Simulation summary

BaY2Pd3 in No. 63 / DFT (r2SCAN) / crystallographic density D_x: 7.08 g/cm³ / decomposition energy ΔE_d (compound minus competing phases): 78 meV atom⁻¹ / E_coh: 4.50 eV per atom / electronic density of states at the Fermi level N(E_F): 0.53 per eV per atom